Calculated properties

TiWB2 in Amm2 by MS-B86bl → density of states N(E) averaged over approximately EF ± 0.4 eV 0.215 states/eV per atom
ScHf3N4 in Pm-3m by LAK → density of states N(E) averaged over approximately EF ± 0.4 eV 0.273 states/eV per atom